r2SCAN meta-GGA run on MgHgSeTe (space group R3m), (11-20) surface, 8.9 Å film finished: nearest-neighbor distance averaged over all atoms = 2.630 angstrom, slab thickness between the outermost nuclei = 7.691 angstrom, minimum nearest-neighbour distance = 2.521 angstrom
DFT (PBE) run on (11-20)-oriented In3Al2PAs4 surface (space group No. 160), 4.2 Å film finished: nearest-neighbor distance averaged over all atoms = 2.494 angstrom, slab thickness between the outermost nuclei = 2.911 angstrom, minimum nearest-neighbour distance = 2.308 angstrom
DFT (PBEsol) run on ZrN (zirconium nitride), thin (10-10)-oriented layer, about 11 Å thick finished: workfunction = 4.0 eV
WC run on AuAg (space group R-3m), (11-20) surface, 5.8 Å film (remark: doubtful: it includes the strain energy of another functional's geometry) finished: surface energy per unit area = 1.2 J m-2
DFT (PBE) run on Ta5NbN3 (space group Cm), neutral Ta interstitial, 27-atom cell finished: electronic DOS in a window of about ±0.4 eV centered on the Fermi energy = 0.435 states/eV per atom
DFT (PBE) run on Ba2PtH6 (barium platinum hydride) (space group No. 64), (110) facet, 5.4 Å film finished: ionization potential (IP) = 3.7 eV
DFT (PBE) run on Cd2SSe (space group P3m1), (11-20) surface, 8.4 Å film finished: calculated smallest valence-to-conduction band gap at the same k-point = 1.781 eV
DFT (PBEsol) run on Zr4CN3 (space group No. 221) finished: E_form = -1.7 eV atom⁻¹
r2SCAN meta-GGA run on ZrS (zirconium sulfide) (space group No. 194), (10-10) facet, 5.8 Å film finished: workfunction = 3.4 eV
DFT (PBE) run on CeS (space group Fm-3m), (110) surface, 22.1 Å film finished: workfunction = 2.4 eV; vs lab value: CeS (phase not stated): work function = 3.95 eV (1700 K, thermionic emission)
r2SCAN+rVV10 run on ZnSiN2 (space group P3m1), (11-20) surface, 9.1 Å film finished: calculated smallest valence-to-conduction band gap at the same k-point = 1.373 eV
PBEsol+D3(BJ) run on ZnInAlS4 (zinc indium aluminum sulfide) (space group No. 160), Sn at the In position, 1 in 4 (remark: doubtful) finished: net spin magnetization integrated over the cell = 0.000 μ_B, maximum local spin moment = 0.000 μ_B
revTPSS run on MgGe2Br6 (space group P-3m1), Sb substituting for Ge, 1 in 8 (remark: doubtful: it includes the strain energy of another functional's geometry) finished: substitutional energy = 1.7 eV
DFT (PBEsol) run on Co, thin (0001)-oriented layer, about 14 Å thick finished: workfunction = 5.1 eV
r2SCAN+SOC run on Ti3Ta2Si3 (titanium tantalum silicide) (space group No. 40), Sc at the Ta position (15-fold site), 25% Sc finished: electronic DOS in a window of about ±0.4 eV centered on the Fermi energy = 0.595 states/eV per atom
DFT (PBEsol) run on CdZn3O4 (space group Cm), (010) surface, 5.0 Å film finished: nearest-neighbor distance averaged over all atoms = 1.930 angstrom, slab thickness between the outermost nuclei = 3.583 angstrom, minimum nearest-neighbour distance = 1.865 angstrom
DFT-LDA run on (010)-oriented Cd3ZnS2Se2 surface (space group No. 8), 6.2 Å film (remark: doubtful: it includes the strain energy of another functional's geometry) finished: surface energy per unit area = 0.5 J m-2
GFN1-xTB (tight binding) run on Ge5Si3 (space group No. 156) finished: atomic volume = 23 Å³ per atom
DFT (PBEsol) run on Pd-Ni compound PdNi (space group No. 187) finished: cell length a = 2.652 angstrom, c lattice constant = 4.184 angstrom
DFT (PBEsol) run on ScIn2GaAl2N6 (space group Cm) finished: harmonic mean of the directional hole effective masses = 1.978 mₑ, mixing enthalpy with respect to Cm ScGa3Al2N6 and Cm ScIn3Al2N6 = 1.108 meV atom⁻¹
WC run on (100)-oriented PdSeS surface (space group No. 29), 5.8 Å film (remark: doubtful: it includes the strain energy of another functional's geometry) finished: surface energy per unit area = 0.5 J m-2
rev-vdW-DF2 run on Sn2PtS4Se2 (space group No. 164), neutral missing S atom (next to 3 Pt), 36-atom cell finished: average outward displacement of the defect's nearest neighbors = 0.068 angstrom, largest displacement of a host atom = 0.114 angstrom
HSE06 hybrid DFT run on BaTiO3 (space group Pm), neutral O vacancy (next to 2 Ti), 30-atom cell finished: calculated electronic gap between occupied and empty levels = 0.000 eV, maximum local spin moment = 0.295 μ_B
r2SCAN meta-GGA run on TaMoSe4 (tantalum molybdenum selenide) (space group No. 8), neutral missing Se atom (site 1 of 4), 36-atom cell, from the pure elements (remark: doubtful: it includes the strain energy of another functional's geometry) finished: ΔEf = 2.7 eV